Calculated properties

otherwise H-covered Si(001)-2×1, band of the bend of GeH bonded to Ge and two Si (4 modes per cell) at the reacting site after the step Cl* + H* → HCl(g) (with one atom from each of two neighbouring top atoms that aren't dimerised (GeH-Cl and GeH-H); each site atom also has an outer H), 2.4 nm² cell by DFT-PBEsol (remark: not checked against measurements; the product may have lower forms; rough, from few k-points) -> IR intensity per cell summed over both in-plane directions 1300 km/mol
Q³ α-cristobalite SiO2(101) surface (4.9 SiOH nm⁻²), band of the rock of CH3 bonded to Si (the higher in wavenumber of 2 such; 2 modes per cell) at the reacting site after the step O-H* + SiMe2(NMe2)2 → O-SiMe2(NMe2)* + HNMe2, 1.6 nm² cell by rev-vdW-DF2 (remark: not checked against measurements; the product may have lower forms) -> infrared intensity I_⊥ (per cell, field perpendicular to the surface plane) 19 km/mol